ordered Sn0.75Ge0.25 [P-4m2] / PBE / theoretical band gap 0.00 eV
MoSeTe [P63mc], isolated sheet, 2 layers / rev-vdW-DF2 (remark: doubtful) / ionization energy 5.73 eV
SnSSe [P3m1], isolated sheet, 2 layers / r2SCAN+D3(BJ) / electron affinity 5.48 eV
GaB2AsSb2 [P3m1], Zn substituting for B (next to 3 As and 1 Sb), 1 in 8 / PBE / lattice constant a 3.839 Å / lattice constant c 9.792 Å / mean distance from the doped site to its 4 nearest neighbours 2.483 Å / change in volume per atom 3.317 %